Simulation summary

Within PBEsol, tetragonal BaIrNiSi2 (space group I-4m2) is found to have a bulk modulus of 70 GPa. A neutral aluminum-site vacancy (V_Al) in orthorhombic ScNiAlO4 (space group Imma) (28-atom cell) was studied in HSE06 (remark: not the ground state), where its calculated largest spacing between adjacent energy levels near the Fermi level equals 1.397 eV, its total magnetic moment per cell equals 5 μB and its maximum spin magnetic moment on a single atom equals 1.428 μB. Within HSE06, the (001) surface of TlAt (space group Fm-3m) (14.0 Å film) is found to have an ionization potential of 5.54 eV. Within HSE06, an antimony-on-tellurium substitution (Sb_Te) in monoclinic Y4GeBi2Te (space group P2/m) (1 in 4) is found to have a substitution energy of 0.86 eV. Within r2SCAN+SOC, orthorhombic ordered PbS0.4Se0.6 (010) (space group Immm) (12.1 Å film) is found to have a surface energy of 0.16 J m⁻². Neutral oxygen at an interstitial site (O_i) in cubic NaRaIrH6 (space group F-43m) (36-atom cell) was studied in r²SCAN, where its total magnetic moment per cell equals 2 μB and its maximum spin magnetic moment on a single atom equals 1.382 μB. Within SCAN+rVV10, a magnesium-on-calcium substitution (Mg_Ca) in triclinic CaGe2O5 (1 in 4) is found to have a calculated largest spacing between adjacent energy levels near the Fermi level of 3.228 eV and a calculated gap between the highest occupied and lowest unoccupied levels of 3.228 eV. tetragonal TiWN (110) (space group I4_1md) (4.5 Å film) was studied in PBEsol+DMFT, where its maximum long-time d-shell magnetic moment in the paramagnetic phase equals 0.106 μB, its largest equal-time local magnetic moment of any d shell equals 1.506 μB and its quasiparticle mass enhancement equals 1.069. Within r2SCAN+D3(BJ), tetragonal ordered Hg0.2Zn0.8Te (space group I-4m2) is found to have a calculated largest spacing between adjacent energy levels near the Fermi level of 1.135 eV and a calculated gap between the highest occupied and lowest unoccupied levels of 1.135 eV. Within HSE06, a chromium-on-iridium substitution (Cr_Ir) in cubic Sc2Ir2O7 (space group Fd-3m) (1 in 8) (remark: doubtful: the cells may be in different spin or electronic states, so their differences needn't come from the stated change) is found to have a substitution energy of -6.09 eV. Within HISS, hexagonal YNi6Ge6 (space group P6/mmm) is found to have an electronic DOS in a window of about ±0.4 eV centered on the Fermi energy of 0.299 states/eV per atom. Within HSE06, a mercury-on-thallium substitution (Hg_Tl) in cubic NaTl2AlF6 (space group Fm-3m) (1 in 8) is found to have a calculated largest spacing between adjacent energy levels near the Fermi level of 2.831 eV, a calculated gap between the highest occupied and lowest unoccupied levels of 1.547 eV, a total magnetic moment per cell of 1 μB and a maximum spin magnetic moment on a single atom of 0.597 μB. A neutral nitrogen-site vacancy (V_N) (site 4 of 5) in monoclinic Ga3Al3N5P (space group Pm) (24-atom cell) was studied in r²SCAN, where its mean outward relaxation of the nearest neighbours around the defect equals -0.018 Å and its largest displacement of a host atom equals 0.244 Å. Within r²SCAN, hexagonal La2PtAs2 (10-10) (space group P6_3/mmc) (7.5 Å film) is found to have an average nearest-neighbor distance ⟨dNN⟩ of 2.806 Å, a slab thickness d between the centres of the outermost atoms of 6.135 Å and a min. internuclear distance of 2.404 Å. Within rev-vdW-DF2, Y substituting for La (15-fold site) in La2Zn5Sn (space group P21/m) (1 in 8) is found to have an electronic DOS in a window of about ±0.4 eV centered on the Fermi energy of 0.464 states/eV per atom. Within r2SCAN+D3(BJ), a two-dimensional (2D) nanosheet of trigonal diantimony tritelluride (space group P-3m1) (3 layers) is found to have an ionization potential of 4.77 eV.